Calculated properties

HSE06 hybrid DFT run on rhombohedral lead metaniobate (R3m) finished: ΔEf = -2.4 eV per atom
the Boltzmann equation for a metal (on r2SCAN's electron-phonon coupling, with PBEsol's spin-orbit correction) run on η-Hf3N2 (R-3m) finished: electron λ_mfp (300 K, r2SCAN, any SOC correction applied) = 7.3 nm, electron-phonon resistivity ρe-ph at room temperature = 30.89 micro-ohm cm, r2SCAN resistivity of a square wire of width 8 nm at room temperature, including any spin-orbit correction = 40.3 micro-ohm cm, r2SCAN Drude scattering time τ of electrons at room temperature, including any SOC correction = 13.0 fs, maximum-to-minimum directional resistivity ratio from r2SCAN with any spin-orbit coupling correction = 1.76, phonon-limited resistivity at room temperature along the most conductive direction (r2SCAN, with any spin-orbit correction) = 22.01 micro-ohm cm